Computed values

When GeO5Ru2 (P21) is calculated with DFT (r2SCAN), the cell volume per atom is 10.3 A^3/atom.

We ran DFT (r2SCAN) on calcium tantalum telluride (Ca2TaTe4) (P-1) and found that its cell volume per atom is 31.7 A^3/atom.